Computed values

[SevenNet-l3i5+D3(BJ) (machine-learned potential)] Sc₂S₂O₆ClF in Pm (remark: without LO-TO splitting): highest zone-center phonon = 959 cm-1
[optB88-vdW] NiCo₃Si₈ in Pm-3m, ε_biax = +3% in the (110) plane: density of states within about 0.4 eV of the Fermi level = 0.333 states/eV per atom, energy relative to the unstrained cell = 19.19 meV/atom, mean in-plane stress, positive in tension = 6.696 GPa
[DFT-LDA] Tl₂YLaS₄ in P2/m: volume = 25.8 Å³/atom
[r2SCAN+SOC] Cu₄BaSb₂ in Cmmm: density of states within about 0.2 eV of the Fermi level = 0.370 states/eV per atom
[r2SCAN+D4] Al₂Mg₂S₃Te₂ in P-3m1: volume = 23.9 Å³/atom
[PET-OMAD-S (machine-learned potential)] Ti₂BaCaO₆ in Amm2: volume = 12.4 Å³/atom
[r²SCAN] Heusler SnRu₂Ti (remark: doubtful: the gap is so narrow that the bands may be crossed or inverted): calculated band gap = 0.14 eV
[r2SCAN+SOC] Sn₄CdZn₃Ba₄ in Imm2 (remark: doubtful: it includes the strain energy of another functional's geometry): formation energy = -0.64 eV/atom